First-principles data

Crystal, Space group, Case, Functional, Remark, Result
Hf3PTe3, "P21/m, monoclinic", "neutral tellurium vacancy (3-fold site), 28-atom cell, from the pure elements", HSE06 hybrid DFT, doubtful: it includes the strain energy of another functional's geometry, E_f 3.14 eV
IrV11, "C2/m, monoclinic", "neutral vanadium vacancy (site 4 of 5), 24-atom cell", optB88-vdW, -, "near-Fermi-level density of states (DOS, window half-width ≈ 0.4 eV) 1.296 states/eV per atom"
Fe3CoB4, Cm, -, DFT (PBEsol), doubtful, lattice parameter a 5.509 angstrom
ZnGaInO4, "Cmcm, orthorhombic", -, r2SCAN meta-GGA, -, lattice parameter a 5.797 angstrom; b 8.962 angstrom; cell parameter along the c axis 6.418 angstrom
Ga2SeS, "Pm, monoclinic", "sheet, 1 layer", rVV10, -, CBM effective mass 0.19 m_0
BaIr2As2, I4/mmm, -, DFT (PBEsol), -, lowest optical phonon frequency at Γ (imaginary shown as negative) 78.74 1/cm
HfZr3Sb2As2, P3m1, "neutral O interstitial, 32-atom cell", r2SCAN meta-GGA, -, "near-Fermi-level density of states (DOS, window half-width ≈ 0.4 eV) 0.330 states/eV per atom"
Zr3Se2Te4, "P-3m1, trigonal", "substitutional bismuth impurity at the zirconium site (next to 6 Te), 1 in 12", r2SCAN+D3(BJ), -, substitution energy 3.58 eV
In2PdRh3Y2, "P3m1, trigonal", -, HISS, -, "near-Fermi-level density of states (DOS, window half-width ≈ 0.4 eV) 0.423 states/eV per atom"
RhTeCl, "C2/m, monoclinic", "sheet, 1 layer", r2SCAN+rVV10, -, ionization potential (IP) 5.75 eV
PbGaAlBr6, "R3, rhombohedral", -, MACE-MPA-0+D3(BJ) (machine-learned potential), -, cell volume per atom 33.5 Å³/atom
NiCo2, -, "(001) film, about 10 Å thick ({100} on the underlying cubic axes), with Rh for the outermost Co", HSEsol, doubtful, "near-Fermi-level density of states (DOS, window half-width ≈ 0.2 eV) 0.377 states/eV per atom; near-EF spin polarization -58.19 %"